Calculated properties

Si (0 0 1) surface, H-terminated 6.8 Å slab
functional: HSE06
calculated direct gap Eg,dir: 2.410 eV
measured: bulk Si (Fd-3m): smallest direct gap = 3.48 eV